{"formula": "anhydrous copper nitroprusside (CuFeON(CN)5)", "xc": "r2SCAN", "computed energy gap [eV]": 1.90}